Compound & Space group & System & Theory & Remark & Isotropic component of the ¹⁷⁷Hf hyperfine tensor [MHz] & Axial part (A∥ − A$_{iso}$)/2 of the ¹⁷⁷Hf hyperfine tensor [MHz] \\
\hline
monoclinic HfO2 & P21/c & La on Hf's site next to Zr on Hf's site, charge 0, spin 1/2, about C1 symmetry, nucleus: Hf with 7 O at 2.00 to 2.29 Å, 2.1 Å from the atom with the most spin & PBEsol on HSE06 geometries & the isotropic part lacks core polarization & -15.0 & -1.01 \\